First-principles data

Within r2SCAN meta-GGA, sodium replacing copper in tetragonal CaCuO₂ [P4/mmm] (1 out of 8) is found to have an energy of substitution of -0.7 eV.

Lead replacing gallium in cubic NaIn₂GaF₆ [Fm-3m] (1 out of 4) was studied in DFT-LDA (remark: doubtful: it includes the strain energy of another functional's geometry), where its energy of substitution equals 3.0 eV.

Ba substituting for Rb in Rb2CdSnCl6 [R-3] (1 in 8) was studied in GGA-PBEsol (remark: doubtful), where its energy of substitution equals -0.9 eV.

Ga substituting for Ta in KTaO3 [Pm-3m] (1 in 8) was studied in PET-OMat-S (machine-learned potential), where its energy of substitution equals 7.9 eV.

Within GGA-PBEsol, Li substituting for Mg in Mg2Ga [P63/mmc] (1 in 36) (remark: doubtful) is found to have an energy of substitution of -0.2 eV.

Within GGA-PBEsol, iron replacing tin in Ruddlesden–Popper Ba₃Sn₂O₇ (1 out of 4) is found to have an energy of substitution of 1.9 eV.

Within r2SCAN meta-GGA, hafnium replacing zirconium in monoclinic LaZrTe₃ [C2/m] (1 out of 6) is found to have an energy of substitution of 0.4 eV.

Copper replacing rhodium in tetragonal Ir₃Rh₂ [I4/mmm] (1 out of 10) was studied in HSE06 hybrid DFT, where its energy of substitution equals 0.5 eV.

Within HSE06 hybrid DFT, aluminum replacing silicon (10-fold site) in orthorhombic Y₅Si₃ [Fmmm] (1 out of 12) is found to have an energy of substitution of 0.6 eV.

Pb substituting for Sn in LaAg2Sn [P63/mmc] (1 in 8) was studied in MACE-MPA-0 (machine-learned potential), where its energy of substitution equals 0.5 eV.

Within r²SCAN+rVV10, Si substituting for Ga in In5GaSe3S3 [P3m1] (1 in 4) is found to have an energy of substitution of 1.9 eV.

Within SG4, antimony replacing tellurium (site 2 of 3) in monoclinic ordered ZnS₀.₅Te₀.₅ [Cm] (1 out of 9) (remark: doubtful: it includes the strain energy of another functional's geometry) is found to have an energy of substitution of 1.2 eV.

Molybdenum replacing manganese in hexagonal Mn₃Co [P6₃/mmc] (1 out of 18) was studied in HSE06 hybrid DFT, where its energy of substitution equals -1.6 eV.

Within GGA-PBEsol, Li substituting for Fe in L12 Fe3Pt [Pm-3m] (1 in 24) is found to have an energy of substitution of 0.0 eV.

Within r²SCAN+D3(BJ), silicon replacing nitrogen (6-fold site) in orthorhombic CaTiN₂ [Pmmn] (1 out of 16) is found to have an energy of substitution of 5.0 eV.

Within SOGGA, arsenic replacing phosphorus (site 2 of 6) in monoclinic GaB₂P₃ [Cm] (1 out of 12) (remark: doubtful: it includes the strain energy of another functional's geometry) is found to have an energy of substitution of 0.6 eV.

Within GGA-PBEsol, gallium replacing gold (4-fold site) in orthorhombic La₂IrAu₃Al₄ [C222] (1 out of 9) is found to have an energy of substitution of 0.4 eV.

Within optB88-vdW, iron replacing cobalt in orthorhombic Y₅Co₂Pt [Fmmm] (1 out of 8) (remark: doubtful: it includes the strain energy of another functional's geometry) is found to have an energy of substitution of 0.5 eV.

Nickel replacing zinc in hexagonal CaZn₂Ga₃ [P6/mmm] (1 out of 12) was studied in GGA-PBEsol, where its energy of substitution equals -0.8 eV.

Gold replacing platinum in rhombohedral SrMg₂Pt [R3m] (1 out of 8) was studied in BEEF-vdW (remark: doubtful: it includes the strain energy of another functional's geometry), where its energy of substitution equals 0.6 eV.

Indium replacing gallium (site 3 of 4) in monoclinic ordered GaP₀.₁₂₅As₀.₈₇₅ [P2] (1 out of 16) was studied in r²SCAN+D4, where its energy of substitution equals 0.3 eV.

Within r²SCAN+D3(BJ), phosphorus replacing tellurium (site 2 of 2) in trigonal InGa₂TeSe₂ [P3m1] (1 out of 8) (remark: doubtful) is found to have an energy of substitution of 1.0 eV.

Within GGA-PBEsol, Br substituting for Cl (1-fold site) in H4Pb2CuO4Cl2 [P4mm] (1 in 4) is found to have an energy of substitution of 0.3 eV.

Within r2SCAN meta-GGA, sodium replacing niobium in cubic Nb₃Ir [Pm-3n] (1 out of 24) (remark: doubtful) is found to have an energy of substitution of 3.2 eV.

Tin replacing zirconium (site 1 of 4) in trigonal HfZr₄TiN₆ [P3m1] (1 out of 16) was studied in PET-OMAD-S (machine-learned potential), where its energy of substitution equals 6.2 eV.

Within PET-OMAD-S (machine-learned potential), copper replacing palladium in tetragonal SrPdGe₃ [I4mm] (1 out of 5) is found to have an energy of substitution of 1.1 eV.

Within MACE-MPA-0 (machine-learned potential), nickel replacing palladium in B2 MnPd [Pm-3m] (1 out of 16) is found to have an energy of substitution of 0.6 eV.

Cobalt replacing platinum in tetragonal HfRuPtSi₂ [I-4m2] (1 out of 5) was studied in r2SCAN meta-GGA, where its energy of substitution equals 0.4 eV.

Within r2SCAN meta-GGA, lead replacing gold in tetragonal AuCuIn₂Te₄ [I-42m] (1 out of 5) (remark: doubtful) is found to have an energy of substitution of 0.4 eV.

Within HSE06 hybrid DFT, strontium replacing europium in tetragonal EuIrAl₄Si₂ [P4/mmm] (1 out of 4) is found to have an energy of substitution of 0.3 eV.

Ge substituting for Si in Pd13Si2 [P-1] (1 in 4) was studied in r²SCAN+SOC (remark: doubtful: it includes the strain energy of another functional's geometry), where its energy of substitution equals 0.6 eV.

Phosphorus replacing sulfur in trigonal CsAu₃S₂ [P-3m1] (1 out of 12) was studied in r2SCAN meta-GGA, where its energy of substitution equals 1.4 eV.